| formula | space group | system | theory | remark | result | measured |
|---|---|---|---|---|---|---|
| (100) Au$_3$Zr surface | Pmmn | 12.0 Å thick layer | r2SCAN | - | theoretical electronic band gap 0.00 eV | - |
| TaAsTe | Immm | (001) surface, 19.3 Å film | BLYP | doubtful: it includes the strain energy of another functional's geometry | γ$_{surf}$ 0.56 J/m² | - |
| Cr$_2$La$_2$C$_3$ | C2/m | molybdenum substituting for chromium, substitution level 1/8 | HSE06 | - | D(E) averaged from about 0.4 eV below to about 0.4 eV above E$_F$ 0.444 states/eV per atom | - |
| Mn$_2$CrSi | Fm-3m | cobalt substituting for manganese, substitution level 1/16 | PBEsol | - | D(E) averaged from about 0.4 eV below to about 0.4 eV above E$_F$ 0.850 states/eV per atom | - |
| FeB-type zirconium monogermanide | - | silicon substituting for germanium, substitution level 1/16 | PBEsol | - | substitution energy -0.20 eV | - |
| Ga$_2$Sr$_3$As$_4$ | C2/m | - | r2SCAN | - | a-axis lattice constant 14.25 Å; b-axis lattice constant 4.249 Å; c-axis lattice parameter 10.22 Å; ρ 4.722 g/cc; mean nearest-neighbour distance 2.650 Å; β (conventional cell) 127.1 deg | Ga2Sr3As4 (C2/c): density = 4.847 g/cm³ (single crystal, 200 K, calculated from X-ray cell) |
| AuPdRhZr | Pmmm | neutral vacant palladium site, supercell size: 32 atoms, reference: pure elements | PBEsol | - | formation enthalpy 2.26 eV | - |
| Ni$_4$Pd$_3$Pt | I4/mmm | - | WC | - | theoretical electronic band gap 0.00 eV | - |
| (11-20) AlIn$_3$N$_3$P surface | P3m1 | 7.1 Å thick layer | r2SCAN | - | mean nearest-neighbour distance 2.055 Å; extent of the slab's atomic coordinates along the surface normal 6.938 Å; minimum interatomic distance 1.786 Å | - |
| W4MoS10 | R3m | As substituting for S (site 5 of 10), 1 in 30 | LDA | doubtful: it includes the strain energy of another functional's geometry | substitution energy 2.18 eV | - |
| ordered CrW$_{0.5}$Mo$_{0.5}$C$_2$ | Pmm2 | - | r2SCAN+rVV10 | - | D(E) averaged from about 0.4 eV below to about 0.4 eV above E$_F$ 0.270 states/eV per atom | - |
| Mn (manganese) | P6$_3$/mmc | (0001)-oriented surface, 15.9 Å thick layer | r2SCAN | - | mean nearest-neighbour distance 2.384 Å; extent of the slab's atomic coordinates along the surface normal 13.76 Å; minimum interatomic distance 2.344 Å | - |
| MnAg$_3$P$_2$O$_8$ | P-1 | neutral vacant silver site (5-fold site), 42 atoms/cell | PBEsol+U | - | M$_{tot}$ per cell 11 Bohr magnetons; highest spin moment of any atom 3.818 Bohr magnetons | - |
| orthorhombic copper zinc silicon sulfide | - | rhenium substituting for silicon, substitution level 1/4 | HSE06 | - | theoretical largest eigenvalue gap in the neighborhood of the Fermi level 1.213 eV; theoretical electronic gap between occupied and empty levels 1.213 eV; M$_{tot}$ per cell 1 Bohr magnetons; highest spin moment of any atom 0.545 Bohr magnetons | undoped Cu2ZnSiS4 (orthorhombic, wurtzite-derived, Pmn21): band gap = 3.04 eV |
| CsVCl6 | C2/m | - | r2SCAN | - | volume 31.0 Å³/atom | - |
| FeRh4 | I4/mmm | Ni substituting for Fe, 1 in 5 | r2SCAN | not the ground state | D(E) averaged from about 0.4 eV below to about 0.4 eV above E$_F$ 1.144 states/eV per atom; electron spin polarization in an energy window around E$_F$ 1.34 %; M$_{tot}$ per cell 17.36 Bohr magnetons; highest spin moment of any atom 3.313 Bohr magnetons | - |
| (100) Sn$_2$GaIn$_6$ surface | C2/m | 6.2 Å thick layer | HSE06 | - | electron work function 4.18 eV | - |
| YZnGe | P63/mmc | In substituting for Zn, 25% In | r2SCAN | - | D(E) averaged from about 0.4 eV below to about 0.4 eV above E$_F$ 0.303 states/eV per atom | - |
| TiNi2Cu | P4/mmm | neutral Ni-on-Cu antisite, 32-atom cell, from the pure elements | r2SCAN+rVV10 | - | formation enthalpy -0.03 eV | - |
| CuClI | P-1 | - | HSE06 | doubtful: it includes the strain energy of another functional's geometry | ΔH$_f$ -0.40 eV per atom | - |
| Sn$_4$Cu$_3$PdLa$_2$ | C222 | germanium substituting for tin (site 2 of 3), substitution level 1/12 | optB88-vdW | doubtful: it includes the strain energy of another functional's geometry | substitution energy -0.12 eV | - |
| GeSe | P63/mmc | - | HSE06 | - | theoretical electronic band gap 0.00 eV | GeSe (orthorhombic, Pnma): band gap = 1.1 eV (indirect) |
| Cu4Al7NiO16 | C2221 | middle pair | PBEsol+DMFT | - | largest persistent d-electron local moment in the paramagnet 1.070 Bohr magnetons; maximum equal-time d-shell moment 1.422 Bohr magnetons | - |
| Ni$_4$RhNb | F-43m | cobalt substituting for rhodium, substitution level 1/4 | r2SCAN | - | electron spin polarization in an energy window around E$_F$ -28.84 % | - |
| Mn3Fe3PtNi | P4mm | Cr substituting for Mn (next to 4 Fe, 4 Mn and 4 Ni), 1 in 12 | PBEsol | doubtful | D(E) averaged from about 0.4 eV below to about 0.4 eV above E$_F$ 1.228 states/eV per atom; electron spin polarization in an energy window around E$_F$ -1.06 %; M$_{tot}$ per cell 23.63 Bohr magnetons; highest spin moment of any atom 2.063 Bohr magnetons | - |
| PbSnCd$_2$PAs$_3$ | P1 | - | SevenNet-0 (machine-learned potential) | - | transverse sound velocity v$_t$ of the polycrystalline aggregate 1.471 km s⁻¹; Debye temperature derived from elastic moduli 159.5 K | - |
| Ge$_6$C | R3m | neutral vacant carbon site (site 1 of 2), 42-site supercell, μ_C at the C-rich limit | HSE06 | doubtful: it includes the strain energy of another functional's geometry | formation enthalpy -1.86 eV | - |
| Sr2Pd2In3 | C2/m | Sn substituting for In (4-fold site), 1 in 12 | vdW-DF2 | doubtful: it includes the strain energy of another functional's geometry | substitution energy -0.08 eV | - |
| MoAl5 | P6322 | Pt substituting for Al (site 1 of 3), 1 in 30 | PBEsol | - | D(E) averaged from about 0.4 eV below to about 0.4 eV above E$_F$ 0.350 states/eV per atom | - |
| NiMo$_9$Si$_6$ | C2 | neutral silicon-on-molybdenum antisite defect (15-fold site), 32 atoms/cell | SOGGA11 | - | D(E) averaged from about 0.4 eV below to about 0.4 eV above E$_F$ 0.628 states/eV per atom | - |
| (110) Ir$_5$W$_4$Mg surface | P4/mmm | 5.9 Å thick layer | PBEsol | doubtful | D(E) averaged from about 0.2 eV below to about 0.2 eV above E$_F$ 0.831 states/eV per atom | - |
| Hf$_3$Si$_2$ | P4/mbm | bismuth substituting for silicon, substitution level 1/12 | HSE06 | - | substitution energy 2.29 eV | - |